1. monoclinic In<sub>2</sub>GaAs<sub>2</sub>Sb (Cm, #8): PET-OMAD-S (machine-learned potential) (remark: without LO-TO splitting) top optical phonon 240 cm⁻¹
2. monoclinic BiTe<sub>2</sub> (C2/m, #12): rVV10 (remark: without LO-TO splitting) top optical phonon 159 cm⁻¹